Computed values

Task: estimate the PBEsol result for the band of the antisymmetric N-C stretch of CH3 bonded to N (mixed with the rock of CH3 bonded to N; one mode per cell) at the reacting site after the step O-H* + SiMe2(NMe2)2 → O-SiMe2(NMe2)* + HNMe2 on α-cristobalite SiO2(101) with 4.9 single silanols per nm² (1.6 nm² cell) (remark: not checked against measurements; the product may have lower forms).
Answer: per-cell infrared absorption intensity for light polarized normal to the surface 0.0 km/mol

Q: What does r2SCAN+rVV10 give for the band of the bend of SiH bonded to three Si (2 modes per cell) at the reacting site after the step AsH3(g) → AsH2* + H* (at the two atoms of one dimer (bare Si and bare Si)) on bare silicon (001) surface with a 2×1 reconstruction (lateral cell size 2.4 nm²) (remark: not checked against measurements; the product may have lower forms)?
A: The per-cell infrared absorption intensity for light polarized normal to the surface is 0.1 km/mol.